Relaxed structures from a DFT study of these cases:
- a 2-atom Ni cluster on bare Si(100), with buckled dimers (p(2×2))
- a single Ni adatom on bare Si(100), with buckled dimers (p(2×2))
- a 3-atom Ni cluster on bare Si(100), with buckled dimers (p(2×2))
- a 4-atom Ni cluster on bare Si(100), with buckled dimers (p(2×2))
- a 5-atom Ni cluster on bare Si(100), with buckled dimers (p(2×2))
- a 6-atom Ni cluster on bare Si(100), with buckled dimers (p(2×2))

They can include metastable forms and reference structures, such as a clean host or a free molecule. Learned potentials proposed many of the starting structures, and made any amorphous part.

A slab (H16Ni6Si56, net moment 2 μB), relaxed in r2SCAN+rVV10 with the first 32 atoms held:
78
Lattice="10.8715 0 0 0 10.8715 0 0 0 27.7" pbc="T T F"
H 0.814 0.798 2.007
H 6.227 0.815 2
H 1.92 1.904 2.007
H 7.338 1.927 2
H 3.515 3.532 2.007
H 8.969 3.509 2
H 4.622 4.638 2.007
H 10.08 4.621 2
H 6.25 6.233 2.007
H 0.791 6.251 2
H 7.356 7.34 2.007
H 1.903 7.362 2
H 3.533 8.945 2
H 8.951 8.968 2.007
H 4.644 10.056 2
H 10.057 10.074 2.007
Si 0 0 2.928
Si 5.436 0 2.928
Si 2.718 2.718 2.928
Si 8.154 2.718 2.928
Si 0 5.436 2.928
Si 5.436 5.436 2.928
Si 2.718 8.154 2.928
Si 8.154 8.154 2.928
Si 4.077 1.359 4.287
Si 9.513 1.359 4.287
Si 1.359 4.077 4.287
Si 6.795 4.077 4.287
Si 4.077 6.795 4.287
Si 9.513 6.795 4.287
Si 1.359 9.513 4.287
Si 6.795 9.513 4.287
Si 8.125 0.045 5.633
Si 8.158 5.409 5.631
Si 0.039 8.137 5.617
Si 5.397 8.183 5.646
Si 5.473 2.7 5.655
Si 10.852 2.719 5.663
Si 2.718 5.441 5.652
Si 2.731 10.846 5.654
Si 4.1 4.072 6.945
Si 6.751 6.765 6.9
Si 9.546 9.555 6.855
Si 1.357 1.335 6.958
Si 1.405 6.839 7.043
Si 6.797 1.356 7.121
Si 9.456 4.039 7.064
Si 4.102 9.549 7.114
Si 8.154 8.182 8.057
Si 2.818 2.616 8.229
Si 10.838 0 8.289
Si 0.135 5.269 8.341
Si 5.437 5.432 8.308
Si 2.839 8.16 8.543
Si 8.138 2.599 8.631
Si 5.477 10.867 8.582
Ni 9.001 4.628 9.332
Ni 0.873 7.242 9.289
Si 9.472 6.882 9.427
Si 1.511 3.889 9.613
Si 7.04 9.393 9.679
Si 6.679 4.136 9.82
Si 1.216 9.514 9.756
Si 9.619 1.22 9.9
Si 4.072 1.457 9.86
Si 4.12 6.668 9.852
Si 2.04 0.626 10.692
Si 6.199 7.397 10.675
Si 4.861 3.316 11.128
Si 7.873 5.736 11.12
Si 8.965 10.134 11.074
Si 0.457 2.249 11.167
Si 3.078 4.974 11.161
Ni 8.338 8.049 11.185
Si 10.706 8.203 11.242
Ni 10.045 6.048 11.421
Ni 0.945 4.355 11.647
Ni 1.517 6.635 11.636

A slab (H16Ni6Si56, net moment 2 μB), relaxed in r2SCAN+rVV10 with the first 32 atoms held:
78
Lattice="10.8715 0 0 0 10.8715 0 0 0 27.7" pbc="T T F"
H 0.814 0.798 2.007
H 6.227 0.815 2
H 1.92 1.904 2.007
H 7.338 1.927 2
H 3.515 3.532 2.007
H 8.969 3.509 2
H 4.622 4.638 2.007
H 10.08 4.621 2
H 6.25 6.233 2.007
H 0.791 6.251 2
H 7.356 7.34 2.007
H 1.903 7.362 2
H 3.533 8.945 2
H 8.951 8.968 2.007
H 4.644 10.056 2
H 10.057 10.074 2.007
Si 0 0 2.928
Si 5.436 0 2.928
Si 2.718 2.718 2.928
Si 8.154 2.718 2.928
Si 0 5.436 2.928
Si 5.436 5.436 2.928
Si 2.718 8.154 2.928
Si 8.154 8.154 2.928
Si 4.077 1.359 4.287
Si 9.513 1.359 4.287
Si 1.359 4.077 4.287
Si 6.795 4.077 4.287
Si 4.077 6.795 4.287
Si 9.513 6.795 4.287
Si 1.359 9.513 4.287
Si 6.795 9.513 4.287
Si 8.119 0.05 5.635
Si 5.493 2.688 5.623
Si 8.162 5.416 5.638
Si 0.044 8.13 5.636
Si 2.731 10.837 5.636
Si 10.833 2.737 5.662
Si 2.692 5.463 5.67
Si 5.386 8.19 5.654
Si 1.335 1.311 6.912
Si 4.154 4.098 6.874
Si 6.759 6.779 6.9
Si 9.535 9.55 6.85
Si 6.784 1.361 7.121
Si 9.449 4.066 7.099
Si 1.376 6.844 7.129
Si 4.071 9.553 7.127
Si 2.958 2.51 8.051
Si 8.112 8.231 8.074
Si 5.43 5.454 8.281
Si 10.827 10.863 8.28
Si 0.107 5.228 8.449
Si 5.457 0.005 8.584
Si 8.103 2.691 8.591
Si 2.785 8.207 8.602
Si 1.743 3.823 9.397
Si 9.434 6.971 9.485
Ni 0.81 7.193 9.451
Ni 8.958 4.721 9.573
Si 6.964 9.419 9.691
Si 9.6 1.302 9.802
Si 4.051 1.468 9.843
Si 6.608 4.138 9.835
Si 4.216 6.745 9.813
Si 1.166 9.558 9.838
Si 1.945 0.792 10.663
Ni 0.488 4.756 10.839
Si 7.559 6.029 10.924
Si 0.391 2.486 10.999
Si 2.915 5.165 11.045
Si 8.802 10.345 11.035
Si 4.683 3.421 11.067
Si 5.913 7.75 11.18
Ni 8.247 8.253 11.239
Si 10.581 8.344 11.348
Ni 9.677 6.247 11.556
Ni 1.257 6.705 11.866

A slab (H16Ni6Si56), relaxed in r2SCAN+rVV10 with the first 32 atoms held:
78
Lattice="10.8715 0 0 0 10.8715 0 0 0 27.7" pbc="T T F"
H 0.814 0.798 2.007
H 6.227 0.815 2
H 1.92 1.904 2.007
H 7.338 1.927 2
H 3.515 3.532 2.007
H 8.969 3.509 2
H 4.622 4.638 2.007
H 10.08 4.621 2
H 6.25 6.233 2.007
H 0.791 6.251 2
H 7.356 7.34 2.007
H 1.903 7.362 2
H 3.533 8.945 2
H 8.951 8.968 2.007
H 4.644 10.056 2
H 10.057 10.074 2.007
Si 0 0 2.928
Si 5.436 0 2.928
Si 2.718 2.718 2.928
Si 8.154 2.718 2.928
Si 0 5.436 2.928
Si 5.436 5.436 2.928
Si 2.718 8.154 2.928
Si 8.154 8.154 2.928
Si 4.077 1.359 4.287
Si 9.513 1.359 4.287
Si 1.359 4.077 4.287
Si 6.795 4.077 4.287
Si 4.077 6.795 4.287
Si 9.513 6.795 4.287
Si 1.359 9.513 4.287
Si 6.795 9.513 4.287
Si 2.711 5.431 5.62
Si 8.16 5.415 5.633
Si 5.444 8.156 5.634
Si 10.841 8.185 5.64
Si 2.739 10.869 5.646
Si 8.127 0.025 5.662
Si 5.468 2.681 5.661
Si 10.863 2.733 5.658
Si 4.067 4.044 6.942
Si 1.337 6.812 6.947
Si 1.372 1.367 6.974
Si 6.823 6.798 6.954
Si 4.125 9.528 7.017
Si 9.488 9.542 6.992
Si 6.819 1.368 7.132
Si 9.456 4.045 7.053
Si 5.444 5.405 8.221
Si 10.837 0.064 8.291
Si 2.739 2.708 8.324
Si 2.703 8.218 8.332
Si 8.13 8.175 8.341
Si 10.694 5.526 8.378
Si 5.49 10.822 8.499
Si 8.175 2.709 8.586
Ni 2.029 5.997 8.979
Si 4.169 6.814 9.536
Si 1.076 3.971 9.58
Si 1.383 9.663 9.6
Si 4.094 1.288 9.841
Si 6.642 4.116 9.802
Si 9.688 1.344 9.891
Si 9.435 6.867 9.853
Si 6.852 9.42 9.878
Si 7.331 6.175 10.646
Ni 2.682 2.813 10.659
Si 2.967 5.188 11.026
Si 10.543 8.631 11.022
Si 8.782 10.292 10.975
Si 2.285 0.421 11.144
Si 4.886 3.209 11.082
Ni 1.145 6.848 11.123
Si 5.699 7.772 11.192
Si 0.476 2.287 11.355
Ni 3.479 7.321 11.557
Ni 1.731 9.177 11.719
Ni 1.021 4.445 11.75

A slab (H16Ni6Si56), relaxed in r2SCAN+rVV10 with the first 32 atoms held:
78
Lattice="10.8715 0 0 0 10.8715 0 0 0 27.7" pbc="T T F"
H 0.814 0.798 2.007
H 6.227 0.815 2
H 1.92 1.904 2.007
H 7.338 1.927 2
H 3.515 3.532 2.007
H 8.969 3.509 2
H 4.622 4.638 2.007
H 10.08 4.621 2
H 6.25 6.233 2.007
H 0.791 6.251 2
H 7.356 7.34 2.007
H 1.903 7.362 2
H 3.533 8.945 2
H 8.951 8.968 2.007
H 4.644 10.056 2
H 10.057 10.074 2.007
Si 0 0 2.928
Si 5.436 0 2.928
Si 2.718 2.718 2.928
Si 8.154 2.718 2.928
Si 0 5.436 2.928
Si 5.436 5.436 2.928
Si 2.718 8.154 2.928
Si 8.154 8.154 2.928
Si 4.077 1.359 4.287
Si 9.513 1.359 4.287
Si 1.359 4.077 4.287
Si 6.795 4.077 4.287
Si 4.077 6.795 4.287
Si 9.513 6.795 4.287
Si 1.359 9.513 4.287
Si 6.795 9.513 4.287
Si 10.785 2.785 5.615
Si 0.068 8.075 5.613
Si 5.322 8.274 5.626
Si 2.743 10.866 5.602
Si 8.167 10.867 5.639
Si 5.456 2.697 5.682
Si 2.796 5.407 5.744
Si 8.125 5.422 5.658
Si 1.411 1.458 6.773
Si 6.748 6.922 6.815
Si 9.62 9.488 6.864
Si 6.758 1.276 7.05
Si 9.435 4.065 7.088
Si 1.358 6.756 7.084
Si 4.248 4.084 7.16
Si 3.962 9.567 7.15
Si 0.321 10.856 8.147
Si 2.652 2.755 8.234
Si 8.242 8.034 8.155
Si 5.41 5.998 8.444
Si 10.797 5.472 8.46
Si 2.419 8.312 8.513
Si 5.311 0.007 8.577
Si 7.519 2.834 8.776
Ni 7.551 0.514 9.114
Si 9.671 1.291 9.225
Ni 9.478 9.737 9.172
Ni 9.614 3.524 9.251
Ni 5.499 4.004 9.299
Si 6.87 9.309 9.629
Si 1.237 3.935 9.699
Si 9.175 6.624 9.737
Si 3.822 7.021 9.84
Si 3.614 1.386 9.858
Si 0.795 9.287 10.011
Ni 5.793 1.717 10.118
Si 7.096 5.549 10.243
Si 3.371 4.768 10.348
Si 1.451 0.6 10.42
Si 5.907 7.524 10.734
Ni 8.526 1.932 11.008
Si 10.84 2.367 11.101
Si 8.488 10.504 11.145
Si 6.865 3.423 11.301
Si 9.878 8.438 11.253
Si 4.503 3.094 11.446

A slab (H16Ni6Si56), relaxed in r2SCAN+rVV10 with the first 32 atoms held:
78
Lattice="10.8715 0 0 0 10.8715 0 0 0 27.7" pbc="T T F"
H 0.814 0.798 2.007
H 6.227 0.815 2
H 1.92 1.904 2.007
H 7.338 1.927 2
H 3.515 3.532 2.007
H 8.969 3.509 2
H 4.622 4.638 2.007
H 10.08 4.621 2
H 6.25 6.233 2.007
H 0.791 6.251 2
H 7.356 7.34 2.007
H 1.903 7.362 2
H 3.533 8.945 2
H 8.951 8.968 2.007
H 4.644 10.056 2
H 10.057 10.074 2.007
Si 0 0 2.928
Si 5.436 0 2.928
Si 2.718 2.718 2.928
Si 8.154 2.718 2.928
Si 0 5.436 2.928
Si 5.436 5.436 2.928
Si 2.718 8.154 2.928
Si 8.154 8.154 2.928
Si 4.077 1.359 4.287
Si 9.513 1.359 4.287
Si 1.359 4.077 4.287
Si 6.795 4.077 4.287
Si 4.077 6.795 4.287
Si 9.513 6.795 4.287
Si 1.359 9.513 4.287
Si 6.795 9.513 4.287
Si 8.16 0 5.633
Si 5.478 2.697 5.631
Si 10.846 2.734 5.621
Si 8.164 5.413 5.619
Si 2.703 5.478 5.636
Si 0.04 8.146 5.658
Si 5.378 8.191 5.656
Si 2.75 10.819 5.654
Si 1.319 1.31 6.875
Si 6.746 6.759 6.874
Si 4.011 3.985 6.952
Si 9.53 4.099 7.01
Si 9.482 9.431 6.971
Si 6.682 1.228 7.068
Si 1.281 6.769 7.097
Si 4.001 9.451 7.146
Ni 8.706 0.487 7.911
Ni 5.948 3.271 7.922
Ni 3.251 5.887 7.896
Si 2.618 2.623 8.234
Si 8.057 8.065 8.231
Si 8.186 2.726 8.303
Si 10.803 5.396 8.459
Si 0.122 0.33 8.61
Si 5.626 5.591 8.553
Si 2.651 8.077 8.57
Si 5.309 10.768 8.605
Ni 9.639 9.536 9.306
Ni 4.11 4.104 9.408
Ni 6.866 1.428 9.482
Si 1.259 3.887 9.701
Si 9.304 6.703 9.713
Si 3.817 1.331 9.82
Si 0.977 9.157 9.85
Si 6.753 9.264 9.8
Si 8.981 0.938 10.147
Si 6.352 3.545 10.147
Si 3.67 6.441 10.059
Si 0.163 1.94 10.503
Si 7.363 5.594 10.47
Si 5.773 7.243 10.519
Si 1.819 0.315 10.559
Si 2.781 4.688 11.346
Si 10.195 8.245 11.281
Si 8.405 9.928 11.443
Si 4.511 2.93 11.505

A slab (H16Ni6Si56), relaxed in r2SCAN+rVV10 with the first 32 atoms held:
78
Lattice="10.8715 0 0 0 10.8715 0 0 0 27.7" pbc="T T F"
H 0.814 0.798 2.007
H 6.227 0.815 2
H 1.92 1.904 2.007
H 7.338 1.927 2
H 3.515 3.532 2.007
H 8.969 3.509 2
H 4.622 4.638 2.007
H 10.08 4.621 2
H 6.25 6.233 2.007
H 0.791 6.251 2
H 7.356 7.34 2.007
H 1.903 7.362 2
H 3.533 8.945 2
H 8.951 8.968 2.007
H 4.644 10.056 2
H 10.057 10.074 2.007
Si 0 0 2.928
Si 5.436 0 2.928
Si 2.718 2.718 2.928
Si 8.154 2.718 2.928
Si 0 5.436 2.928
Si 5.436 5.436 2.928
Si 2.718 8.154 2.928
Si 8.154 8.154 2.928
Si 4.077 1.359 4.287
Si 9.513 1.359 4.287
Si 1.359 4.077 4.287
Si 6.795 4.077 4.287
Si 4.077 6.795 4.287
Si 9.513 6.795 4.287
Si 1.359 9.513 4.287
Si 6.795 9.513 4.287
Si 5.438 2.695 5.59
Si 10.821 2.78 5.625
Si 5.401 8.218 5.648
Si 2.749 0.001 5.669
Si 8.125 0.01 5.652
Si 8.17 5.413 5.653
Si 2.664 5.469 5.675
Si 0.043 8.112 5.654
Si 1.297 1.365 6.87
Si 4.029 4.015 6.88
Si 6.775 6.797 6.89
Si 9.433 9.421 6.891
Si 6.78 1.325 7.052
Si 9.556 4.138 7.107
Si 4.127 9.581 7.145
Si 1.398 6.831 7.152
Ni 4.475 1.142 7.443
Ni 6.634 3.616 7.41
Si 10.803 0.087 8.236
Si 5.379 5.501 8.212
Ni 8.476 0.367 8.345
Si 2.572 2.513 8.422
Si 8.027 8.02 8.415
Si 2.774 8.207 8.54
Si 8.417 2.746 8.605
Si 0.046 5.454 8.553
Ni 4.615 3.31 8.928
Si 5.515 10.621 8.863
Ni 9.947 9.03 9.068
Ni 6.478 1.739 9.237
Si 6.774 4.109 9.771
Si 4.229 6.787 9.803
Si 1.281 9.58 9.777
Si 1.276 3.889 9.853
Si 9.648 6.89 9.963
Si 4.247 1.343 10.105
Si 9.672 1.387 10.055
Si 6.757 9.112 10.092
Si 2.011 0.848 10.399
Si 3.42 4.658 10.418
Si 7.482 6.222 10.443
Si 8.772 10.172 10.713
Si 5.114 3.244 11.34
Si 10.563 8.646 11.348
Si 0.463 2.329 11.461
Si 5.78 7.498 11.504

A slab (H16Ni6Si56), relaxed in r2SCAN+rVV10 with the first 32 atoms held:
78
Lattice="10.8715 0 0 0 10.8715 0 0 0 27.7" pbc="T T F"
H 0.814 0.798 2.007
H 6.227 0.815 2
H 1.92 1.904 2.007
H 7.338 1.927 2
H 3.515 3.532 2.007
H 8.969 3.509 2
H 4.622 4.638 2.007
H 10.08 4.621 2
H 6.25 6.233 2.007
H 0.791 6.251 2
H 7.356 7.34 2.007
H 1.903 7.362 2
H 3.533 8.945 2
H 8.951 8.968 2.007
H 4.644 10.056 2
H 10.057 10.074 2.007
Si 0 0 2.928
Si 5.436 0 2.928
Si 2.718 2.718 2.928
Si 8.154 2.718 2.928
Si 0 5.436 2.928
Si 5.436 5.436 2.928
Si 2.718 8.154 2.928
Si 8.154 8.154 2.928
Si 4.077 1.359 4.287
Si 9.513 1.359 4.287
Si 1.359 4.077 4.287
Si 6.795 4.077 4.287
Si 4.077 6.795 4.287
Si 9.513 6.795 4.287
Si 1.359 9.513 4.287
Si 6.795 9.513 4.287
Si 5.489 2.672 5.6
Si 10.817 2.753 5.635
Si 8.141 5.436 5.649
Si 0.067 8.088 5.629
Si 5.373 8.197 5.633
Si 2.718 10.858 5.645
Si 8.167 0.018 5.667
Si 2.729 5.463 5.692
Si 1.367 1.407 6.894
Si 4.171 4.088 6.898
Si 6.789 6.861 6.896
Si 9.587 9.511 6.866
Si 6.734 1.227 7.106
Si 9.444 4.064 7.074
Si 1.341 6.743 7.113
Si 3.974 9.463 7.084
Ni 6.599 3.549 7.467
Si 2.663 2.783 8.23
Si 8.048 8.273 8.237
Ni 8.674 0.387 8.301
Si 5.628 5.552 8.427
Si 0.159 0.191 8.461
Si 10.8 5.309 8.515
Si 5.318 10.696 8.54
Si 2.758 8.109 8.602
Si 8.339 2.68 8.661
Ni 4.724 3.496 9.025
Ni 10.031 9.163 9.045
Ni 0.75 7.273 9.244
Ni 6.41 1.651 9.314
Si 3.958 1.368 9.749
Si 9.355 6.861 9.707
Si 1.294 3.879 9.806
Si 4.24 6.798 9.882
Si 6.673 9.311 9.884
Si 9.665 1.441 10.139
Si 6.741 3.869 10.067
Si 1.243 9.36 10.059
Si 7.27 6.074 10.431
Si 1.852 0.648 10.469
Si 3.401 4.686 10.505
Si 8.718 10.222 10.63
Si 10.265 8.435 11.337
Si 4.874 2.973 11.378
Si 5.824 7.678 11.416
Si 0.518 2.346 11.476

A slab (H16Ni6Si56), relaxed in r2SCAN+rVV10 with the first 32 atoms held:
78
Lattice="10.8715 0 0 0 10.8715 0 0 0 27.7" pbc="T T F"
H 0.814 0.798 2.007
H 6.227 0.815 2
H 1.92 1.904 2.007
H 7.338 1.927 2
H 3.515 3.532 2.007
H 8.969 3.509 2
H 4.622 4.638 2.007
H 10.08 4.621 2
H 6.25 6.233 2.007
H 0.791 6.251 2
H 7.356 7.34 2.007
H 1.903 7.362 2
H 3.533 8.945 2
H 8.951 8.968 2.007
H 4.644 10.056 2
H 10.057 10.074 2.007
Si 0 0 2.928
Si 5.436 0 2.928
Si 2.718 2.718 2.928
Si 8.154 2.718 2.928
Si 0 5.436 2.928
Si 5.436 5.436 2.928
Si 2.718 8.154 2.928
Si 8.154 8.154 2.928
Si 4.077 1.359 4.287
Si 9.513 1.359 4.287
Si 1.359 4.077 4.287
Si 6.795 4.077 4.287
Si 4.077 6.795 4.287
Si 9.513 6.795 4.287
Si 1.359 9.513 4.287
Si 6.795 9.513 4.287
Si 8.112 0.035 5.634
Si 10.834 2.773 5.632
Si 8.166 5.396 5.65
Si 0.025 8.106 5.638
Si 2.784 10.851 5.617
Si 5.45 2.701 5.651
Si 2.675 5.45 5.694
Si 5.397 8.201 5.659
Si 1.445 1.433 6.818
Si 6.745 6.745 6.891
Si 9.42 9.421 6.854
Si 4.048 4.042 6.951
Si 6.807 1.393 7.094
Si 9.518 4.114 7.101
Si 1.37 6.833 7.132
Si 4.084 9.57 7.125
Si 0.149 10.746 7.898
Si 5.29 5.593 8.287
Si 7.998 8.079 8.287
Si 2.545 2.679 8.467
Si 2.658 8.283 8.543
Si 5.381 0.092 8.603
Si 10.768 5.668 8.576
Si 7.919 2.834 8.676
Ni 4.535 3.565 9.135
Ni 7.641 0.585 9.194
Si 9.831 1.284 9.226
Ni 9.991 3.571 9.228
Ni 9.491 9.582 9.273
Si 1.27 4.135 9.832
Si 4.203 7.033 9.829
Si 6.808 9.422 9.754
Si 1.144 9.682 9.758
Si 6.644 4.422 9.936
Si 9.568 7.219 9.945
Si 4.175 1.514 10.115
Si 1.925 0.96 10.365
Ni 6.39 2.284 10.433
Si 3.357 4.954 10.573
Si 7.461 6.484 10.588
Ni 8.782 1.973 11.001
Si 0.143 2.364 11.103
Si 8.58 10.632 11.202
Si 5.822 7.983 11.388
Si 10.415 8.922 11.416
Si 4.902 3.473 11.587

A slab (H16Ni6Si56), relaxed in r2SCAN+rVV10 with the first 32 atoms held:
78
Lattice="10.8715 0 0 0 10.8715 0 0 0 27.7" pbc="T T F"
H 0.814 0.798 2.007
H 6.227 0.815 2
H 1.92 1.904 2.007
H 7.338 1.927 2
H 3.515 3.532 2.007
H 8.969 3.509 2
H 4.622 4.638 2.007
H 10.08 4.621 2
H 6.25 6.233 2.007
H 0.791 6.251 2
H 7.356 7.34 2.007
H 1.903 7.362 2
H 3.533 8.945 2
H 8.951 8.968 2.007
H 4.644 10.056 2
H 10.057 10.074 2.007
Si 0 0 2.928
Si 5.436 0 2.928
Si 2.718 2.718 2.928
Si 8.154 2.718 2.928
Si 0 5.436 2.928
Si 5.436 5.436 2.928
Si 2.718 8.154 2.928
Si 8.154 8.154 2.928
Si 4.077 1.359 4.287
Si 9.513 1.359 4.287
Si 1.359 4.077 4.287
Si 6.795 4.077 4.287
Si 4.077 6.795 4.287
Si 9.513 6.795 4.287
Si 1.359 9.513 4.287
Si 6.795 9.513 4.287
Si 8.136 0.001 5.624
Si 5.444 2.699 5.584
Si 8.129 5.485 5.611
Si 0.057 8.109 5.635
Si 10.863 2.73 5.674
Si 2.683 5.482 5.678
Si 5.403 8.169 5.696
Si 2.723 10.87 5.67
Si 4.053 4.016 6.87
Si 9.499 9.441 6.861
Si 1.309 1.32 7.012
Si 6.725 1.34 6.99
Si 9.666 4.235 7.04
Si 6.674 6.787 7.133
Si 4.125 9.597 7.1
Si 1.395 6.876 7.163
Ni 7.418 4.58 7.502
Si 8.335 2.542 8.131
Si 2.684 2.785 8.28
Si 8.107 8.24 8.277
Si 5.417 0.144 8.52
Si 5.383 4.921 8.532
Si 2.902 8.189 8.503
Si 10.621 10.619 8.485
Si 0.058 5.574 8.634
Ni 4.775 7.013 9.097
Ni 1.559 0.869 9.21
Ni 10.057 1.776 9.219
Ni 9.061 4.216 9.372
Ni 7.191 6.192 9.36
Si 7.08 9.833 9.694
Si 4.054 1.612 9.841
Si 1.701 4.335 9.77
Si 9.428 7.043 9.885
Si 1.878 9.604 10.236
Si 8.998 0.188 10.438
Si 3.666 5.471 10.405
Si 5.165 3.633 10.535
Si 10.465 9.152 10.46
Si 6.15 7.928 10.716
Si 0.754 2.455 10.855
Si 7.428 4.332 10.874
Si 3.741 7.824 10.997
Si 9.291 2.59 11.242
Si 2.465 0.765 11.425
Si 7.822 6.528 11.665

A slab (H16Ni6Si56), relaxed in r2SCAN+rVV10 with the first 32 atoms held:
78
Lattice="10.8715 0 0 0 10.8715 0 0 0 27.7" pbc="T T F"
H 0.814 0.798 2.007
H 6.227 0.815 2
H 1.92 1.904 2.007
H 7.338 1.927 2
H 3.515 3.532 2.007
H 8.969 3.509 2
H 4.622 4.638 2.007
H 10.08 4.621 2
H 6.25 6.233 2.007
H 0.791 6.251 2
H 7.356 7.34 2.007
H 1.903 7.362 2
H 3.533 8.945 2
H 8.951 8.968 2.007
H 4.644 10.056 2
H 10.057 10.074 2.007
Si 0 0 2.928
Si 5.436 0 2.928
Si 2.718 2.718 2.928
Si 8.154 2.718 2.928
Si 0 5.436 2.928
Si 5.436 5.436 2.928
Si 2.718 8.154 2.928
Si 8.154 8.154 2.928
Si 4.077 1.359 4.287
Si 9.513 1.359 4.287
Si 1.359 4.077 4.287
Si 6.795 4.077 4.287
Si 4.077 6.795 4.287
Si 9.513 6.795 4.287
Si 1.359 9.513 4.287
Si 6.795 9.513 4.287
Si 8.091 0.038 5.641
Si 5.437 2.701 5.646
Si 8.225 5.372 5.638
Si 2.652 5.481 5.628
Si 0.008 8.137 5.649
Si 2.801 10.797 5.58
Si 0.007 2.753 5.68
Si 5.442 8.178 5.668
Si 1.418 1.273 6.845
Si 4.077 4.141 6.865
Si 6.863 6.791 6.86
Si 9.492 9.537 6.891
Si 6.721 1.343 7.102
Si 1.251 6.732 7.092
Si 4.003 9.376 7.121
Si 9.453 4.005 7.164
Ni 3.766 0.822 7.495
Ni 0.638 3.01 8.107
Si 10.739 0.081 8.238
Si 5.312 5.559 8.21
Ni 5.937 8.518 8.264
Si 2.932 2.859 8.419
Si 8.281 8.297 8.442
Si 8.015 2.697 8.535
Si 2.557 7.999 8.541
Si 10.811 5.378 8.562
Si 5.557 10.826 8.655
Ni 1.874 0.892 9.063
Ni 7.267 6.401 9.053
Ni 3.573 9.86 9.305
Si 6.596 4.164 9.725
Si 1.186 9.555 9.742
Si 9.372 1.22 9.803
Si 3.937 6.616 9.856
Si 1.38 4.152 9.977
Si 9.331 6.584 10.016
Si 3.949 1.149 10.081
Si 6.891 9.574 10.107
Si 4.474 3.365 10.376
Si 9.967 8.76 10.43
Si 0.558 2.046 10.559
Si 5.975 7.492 10.652
Si 7.501 5.719 11.342
Si 2.071 0.283 11.379
Si 3.068 4.999 11.388
Si 8.627 10.468 11.413

A slab (H16Ni6Si56), relaxed in PBEsol with the first 32 atoms held:
78
Lattice="10.8715 0 0 0 10.8715 0 0 0 27.7" pbc="T T F"
H 0.814 0.798 2.007
H 6.227 0.815 2
H 1.92 1.904 2.007
H 7.338 1.927 2
H 3.515 3.532 2.007
H 8.969 3.509 2
H 4.622 4.638 2.007
H 10.08 4.621 2
H 6.25 6.233 2.007
H 0.791 6.251 2
H 7.356 7.34 2.007
H 1.903 7.362 2
H 3.533 8.945 2
H 8.951 8.968 2.007
H 4.644 10.056 2
H 10.057 10.074 2.007
Si 0 0 2.928
Si 5.436 0 2.928
Si 2.718 2.718 2.928
Si 8.154 2.718 2.928
Si 0 5.436 2.928
Si 5.436 5.436 2.928
Si 2.718 8.154 2.928
Si 8.154 8.154 2.928
Si 4.077 1.359 4.287
Si 9.513 1.359 4.287
Si 1.359 4.077 4.287
Si 6.795 4.077 4.287
Si 4.077 6.795 4.287
Si 9.513 6.795 4.287
Si 1.359 9.513 4.287
Si 6.795 9.513 4.287
Si 8.076 0.051 5.638
Si 5.423 2.71 5.646
Si 8.246 5.348 5.636
Si 2.64 5.493 5.62
Si 0.006 8.142 5.645
Si 2.833 10.768 5.573
Si 0.011 2.75 5.677
Si 5.447 8.173 5.665
Si 1.457 1.274 6.806
Si 6.901 6.805 6.834
Si 4.085 4.178 6.851
Si 9.5 9.563 6.874
Si 6.687 1.339 7.1
Si 1.234 6.726 7.086
Si 4.006 9.359 7.123
Si 9.453 3.982 7.18
Ni 3.861 0.849 7.45
Ni 0.637 2.974 8.08
Si 10.747 0.11 8.234
Si 5.302 5.609 8.218
Ni 5.916 8.484 8.268
Si 2.95 2.862 8.385
Si 8.288 8.309 8.418
Si 7.994 2.686 8.534
Si 2.549 7.987 8.532
Si 10.808 5.369 8.562
Si 5.58 10.813 8.681
Ni 1.926 0.863 9.007
Ni 7.291 6.385 9.016
Ni 3.607 9.834 9.303
Si 6.596 4.183 9.714
Si 1.201 9.56 9.719
Si 9.356 1.212 9.804
Si 1.416 4.154 9.944
Si 3.908 6.615 9.881
Si 9.337 6.592 10.018
Si 3.972 1.147 10.082
Si 6.954 9.573 10.1
Si 4.45 3.401 10.325
Si 9.95 8.8 10.373
Si 0.574 2.037 10.48
Si 5.976 7.495 10.598
Si 7.491 5.738 11.334
Si 2.07 0.294 11.355
Si 3.057 4.993 11.419
Si 8.655 10.484 11.455
